formula & symmetry & system & method & remark & result & lab value \\
\hline
Fr$_{2}$NaGaClF$_{5}$ & I4mm & - & N12 & - & average high-frequency dielectric constant 2.395; n$_{avg}$ (long-wavelength limit, mean over directions) 1.548; birefringence Δn (n$_{e}$ − n$_{o}$) -0.012 & - \\
Ga$_{2}$AlBP$_{4}$ & Amm2 & -4.5% uniaxial strain along [010] & HLE16 & doubtful & average high-frequency dielectric constant 8.374; n$_{avg}$ (long-wavelength limit, mean over directions) 2.894 & - \\
AgCuSc$_{2}$Se$_{4}$ & I-42m & -0.75% uniaxial strain along [001] & PBEsol & - & average high-frequency dielectric constant 8.408; n$_{avg}$ (long-wavelength limit, mean over directions) 2.900 & - \\
Mg$_{2}$ZrS$_{3}$O & Cm & - & PBEsol & - & average high-frequency dielectric constant 5.299; n$_{avg}$ (long-wavelength limit, mean over directions) 2.302 & - \\
Mg$_{3}$ZnO$_{2}$S$_{2}$ & C2 & - & PBEsol & - & average high-frequency dielectric constant 4.431; n$_{avg}$ (long-wavelength limit, mean over directions) 2.105 & - \\
SnGeC2 & Cmmm & - & r2SCAN+D3(BJ) & - & average high-frequency dielectric constant 8.079; n$_{avg}$ (long-wavelength limit, mean over directions) 2.842 & - \\
CaZn5Te6 & P3m1 & - & EV93 & - & average high-frequency dielectric constant 7.131; n$_{avg}$ (long-wavelength limit, mean over directions) 2.670 & - \\
CsAuO$_{2}$ & Cmcm & - & r2SCAN & - & average high-frequency dielectric constant 3.358; n$_{avg}$ (long-wavelength limit, mean over directions) 1.833 & - \\
Mg2HfZrN4 & P2/m & - & PBEsol & doubtful & average high-frequency dielectric constant 8.548; n$_{avg}$ (long-wavelength limit, mean over directions) 2.924 & - \\
CsRbAsBr$_{5}$ & Imm2 & - & PBEsol & - & average high-frequency dielectric constant 3.566; n$_{avg}$ (long-wavelength limit, mean over directions) 1.888 & - \\
Cs2LiAg3Cl4I2 & P1 & - & PBEsol & - & average high-frequency dielectric constant 3.421; n$_{avg}$ (long-wavelength limit, mean over directions) 1.849 & - \\
Ge$_{2}$N$_{2}$O & Cc & - & r2SCAN+D3(BJ)-ATM & - & average high-frequency dielectric constant 3.991; n$_{avg}$ (long-wavelength limit, mean over directions) 1.998 & Ge2N2O (phase not stated): refractive index 1.8 (film, GeO2 layer nitrided by long ammonia anneal) \\
SrTa$_{2}$S$_{4}$O$_{2}$ & C2 & - & r2SCAN+D3(BJ) & - & average high-frequency dielectric constant 6.239; n$_{avg}$ (long-wavelength limit, mean over directions) 2.498 & - \\
VNbO$_{5}$ & P4/nmm & - & r2SCAN & - & average high-frequency dielectric constant 4.717; n$_{avg}$ (long-wavelength limit, mean over directions) 2.172 & - \\
CsRb$_{2}$NbSe$_{3}$Te & Cm & - & PBEsol & - & average high-frequency dielectric constant 4.529; n$_{avg}$ (long-wavelength limit, mean over directions) 2.128 & - \\
Ca$_{2}$SnGeSe$_{4}$ & P2/m & -1.5% biaxial strain in the (001) plane & r2SCAN & doubtful & average high-frequency dielectric constant 9.168; n$_{avg}$ (long-wavelength limit, mean over directions) 3.028 & - \\
SbTaO$_{4}$ & I4$_{1}$/a & - & r2SCAN+D3(BJ) & - & average high-frequency dielectric constant 6.465; n$_{avg}$ (long-wavelength limit, mean over directions) 2.543; birefringence Δn (n$_{e}$ − n$_{o}$) -0.177 & SbTaO4 (stibiotantalite, Pna21): refractive index 2.457 (at 589 nm, greatest principal value, natural mineral), size of the birefringence 0.08 (single crystal, at 589 nm) \\
AgCu$_{2}$PS$_{4}$ & Pmn2$_{1}$ & +2.4% uniaxial strain along [010] & PBEsol & doubtful & average high-frequency dielectric constant 9.440; n$_{avg}$ (long-wavelength limit, mean over directions) 3.072 & - \\
In$_{4}$SiGe$_{3}$O$_{14}$ & R-3m & - & r2SCAN+D3(BJ)-ATM & - & average high-frequency dielectric constant 4.172; n$_{avg}$ (long-wavelength limit, mean over directions) 2.043; birefringence Δn (n$_{e}$ − n$_{o}$) 0.021 & - \\
BaGaNbO$_{5}$ & C2/c & - & PBEsol & - & average high-frequency dielectric constant 4.697; n$_{avg}$ (long-wavelength limit, mean over directions) 2.167 & - \\
Lu$_{3}$AlC$_{2}$F$_{4}$ & Cm & - & r2SCAN+D3(BJ) & - & average high-frequency dielectric constant 5.353; n$_{avg}$ (long-wavelength limit, mean over directions) 2.314 & - \\
Cd4BeTe5 & R3m & +1% uniaxial strain along [0001] & PBEsol & doubtful & average high-frequency dielectric constant 8.686; n$_{avg}$ (long-wavelength limit, mean over directions) 2.947 & - \\
Rb3K3Hg3Te2Se & Imm2 & at 3 GPa & PBEsol & - & average high-frequency dielectric constant 7.388; n$_{avg}$ (long-wavelength limit, mean over directions) 2.718 & - \\
Sr$_{2}$OsH$_{6}$ & Fm-3m & - & LDA & - & average high-frequency dielectric constant 4.548; n$_{avg}$ (long-wavelength limit, mean over directions) 2.133; birefringence Δn (n$_{e}$ − n$_{o}$) 0.000 & - \\